Computed values

- the Σ11 (441)/(-2-25)[1-10] asymmetric tilt grain boundary in fcc Ag: r2SCAN + Landauer transport (remark: this method missed its lab check; a lower structure may exist; may depend on the cell's size) RA 0.164 fΩ m², mean electron reflectance with the (441) grain as the incident side 14.1 %, mean electron reflectance with the (-2-25) grain as the incident side 11.2 %, G/A (Landauer) 0.7729 ×10¹⁵ S/m²
- (3 1 0) APB (R = 1/2[1 -1 1]) in CsCl-type RuAl: PBEsol + Landauer transport (remark: the same calculation in r2SCAN missed its lab check on pure metals' clean boundaries) RA 2.14 fΩ m², electron reflection coefficient R (mean) 73.8 %, G/A (Landauer) 0.3458 ×10¹⁵ S/m²
- Σ3 (55-1)/(117)[1-10] asymmetric tilt grain boundary in fluorite CoSi2: LAK + Landauer transport (remark: the same calculation in r2SCAN missed its lab check on pure metals' clean boundaries; may depend on the cell's size) RA 1.80 fΩ m², mean electron reflectance with the (55-1) grain as the incident side 59.1 %, mean electron reflectance with the (117) grain as the incident side 58.4 %, G/A (Landauer) 0.3259 ×10¹⁵ S/m²
- the asymmetric 24.7° tilt grain boundary about [110], (-6 6 5)/(-7 7 1) in fcc Cu: PBEsol + Landauer transport (remark: the same calculation in r2SCAN missed its lab check; a lower structure may exist; may depend on the cell's size; may not be converged) RA 0.222 fΩ m², mean electron reflectance with the (-6 6 5) grain as the incident side 18.1 %, mean electron reflectance with the (-7 7 1) grain as the incident side 22.4 %, G/A (Landauer) 0.9094 ×10¹⁵ S/m²
- fcc Rh(111) / 6 atomic planes of Ta-terminated anti-CdI2-type Ta2N(0001) / fcc Rh(111) junction, listed from the bottom up, matched at 4:3:4 surface cells, strained by up to 0.6%, each crystal's close-packed rows turned from the last one's by 30° then 30°, the two leads aligned: LAK + Landauer transport (remark: the same calculation in r2SCAN missed its lab check on sharp joins of pure metals; an idealized interface) RA 1.33 fΩ m², electron reflection coefficient R (mean) 74.8 %, G/A (Landauer) 0.5615 ×10¹⁵ S/m²
- Σ51 (551)[1-10] symmetric tilt grain boundary in fcc Au: PBEsol+SOC + Landauer transport (remark: the same calculation in r2SCAN missed its lab check; a lower structure may exist) RA 0.174 fΩ m², electron reflection coefficient R (mean) 13.4 %, G/A (Landauer) 0.7728 ×10¹⁵ S/m²
- Σ21 (541)[-111] symmetric tilt grain boundary in bcc Mo: LAK + Landauer transport (remark: the same calculation in r2SCAN missed its lab check) RA 0.774 fΩ m², electron reflection coefficient R (mean) 46.7 %, G/A (Landauer) 0.6028 ×10¹⁵ S/m²
- the asymmetric 81° grain boundary (5 -2 2)/(-9 5 -6) in L10 TiAl: PBEsol + Landauer transport (remark: the same calculation in r2SCAN missed its lab check on pure metals' clean boundaries; without spin, though a magnetic state lies lower) RA 1.48 fΩ m², mean electron reflectance with the (5 -2 2) grain as the incident side 56.8 %, mean electron reflectance with the (-9 5 -6) grain as the incident side 56.5 %, G/A (Landauer) 0.3819 ×10¹⁵ S/m²
- asymmetric 41.0° grain boundary (1 -11 7)/(3 -3 1) (Σ57) in fcc Rh: LAK + Landauer transport (remark: the same calculation in r2SCAN missed its lab check) RA 0.416 fΩ m², mean electron reflectance with the (1 -11 7) grain as the incident side 49.8 %, mean electron reflectance with the (3 -3 1) grain as the incident side 48.9 %, G/A (Landauer) 1.186 ×10¹⁵ S/m²
- hcp Ru(0001) / HfAl(001) (CrB type) junction, listed from the bottom up, matched at 8:3 surface cells, strained by up to 2%, close-packed rows parallel: PBEsol+SOC + Landauer transport (remark: the same calculation in r2SCAN missed its lab check on sharp joins of pure metals; an idealized interface) RA 2.73 fΩ m², mean probability of electron backscattering into the lower Ru for incidence from that side 85.8 %, mean electron reflection probability for incidence from the upper HfAl 41.4 %, G/A (Landauer) 0.2326 ×10¹⁵ S/m²
- asymmetric 83° grain boundary (0 1 -3)/(-5 6 7) in D022 Al3Ti: LAK + Landauer transport (remark: the same calculation in r2SCAN missed its lab check on pure metals' clean boundaries; a form of nearly equal energy has another resistance) RA 2.45 fΩ m², mean electron reflectance with the (0 1 -3) grain as the incident side 56.4 %, mean electron reflectance with the (-5 6 7) grain as the incident side 55.5 %, G/A (Landauer) 0.2285 ×10¹⁵ S/m²
- bcc-W(110)/fcc-Ir(111) heterostructure, listed from the bottom up, matched at 14:15 surface cells, strained by up to 1.4%, each crystal's close-packed rows turned from the last one's by 11°: r2SCAN + Landauer transport (remark: this method missed its lab check; an idealized interface) RA 1.44 fΩ m², mean probability of electron backscattering into the lower W for incidence from that side 47.4 %, average electron reflection coefficient, incident from the top Ir 76.9 %, G/A (Landauer) 0.4329 ×10¹⁵ S/m²
- bcc-W(001)/O/bcc-W(001) with an interfacial O areal density of 14.9 nm⁻², listed from the bottom up, close-packed rows parallel: r2SCAN + Landauer transport (remark: this method missed its lab check on sharp joins of pure metals; an idealized interface; it has moments that may be an artifact) RA 3.94 fΩ m², electron reflection coefficient R (mean) 77.7 %, G/A (Landauer) 0.1974 ×10¹⁵ S/m²
- bcc Mo(110)/B20 RhSi(001) interface, listed from the bottom up, matched at 6:2 surface cells, strained by up to 2.5%, each crystal's close-packed rows turned from the last one's by 13°: LAK + Landauer transport (remark: the same calculation in r2SCAN missed its lab check on sharp joins of pure metals; an idealized interface; sensitive to the cell, as the crystal has few channels) RA 18.4 fΩ m², mean probability of electron backscattering into the lower Mo for incidence from that side 96.3 %, mean electron reflection probability for incidence from the upper RhSi 56.3 %, G/A (Landauer) 0.04145 ×10¹⁵ S/m²
- Σ21 (111) twist grain boundary in fcc Ir: PBEsol + Landauer transport (remark: the same calculation in r2SCAN missed its lab check) RA 0.432 fΩ m², electron reflection coefficient R (mean) 45.3 %, G/A (Landauer) 1.048 ×10¹⁵ S/m²
- melt-quenched Ti3SiN4 film of about 10 Å thickness between two fcc Cu(111) crystals, the lowest in energy of 3 small samples, listed from the bottom up, close-packed rows parallel, the two leads aligned: LAK + Landauer transport (remark: the same calculation in r2SCAN missed its lab check on sharp joins of pure metals; a learned potential made the glass) RA 5.40 fΩ m², electron reflection coefficient R (mean) 85.8 %, G/A (Landauer) 0.1588 ×10¹⁵ S/m²